Bi5 Se8 [F-43m, No. 216] | r²SCAN+rVV10 | formation energy from the elements -0.31 eV/atom
As2 Cd1 O7 Ra1 [P-1, No. 2] | r2SCAN | formation energy from the elements -1.85 eV/atom
Pd6Sn2Te [P-62m] | r2SCAN | formation energy from the elements -0.42 eV/atom
Al4 Ba1 [I4/mmm, No. 139] | r2SCAN | formation energy from the elements 0.04 eV/atom [experiment: formation enthalpy -28 kcal/mol (298 K)]
EuMg2Sb2 [P-3m1] | r²SCAN+rVV10 | formation energy from the elements -0.91 eV/atom
Ca1 Sb1 Sc1 [P4/nmm, No. 129] | r²SCAN+rVV10 | formation energy from the elements -0.97 eV/atom
BaPt2In2 [I4/mmm] | r2SCAN | formation energy from the elements -0.79 eV/atom
La6GeAs2Se3 [C2/m] | r²SCAN+rVV10 | formation energy from the elements -1.98 eV/atom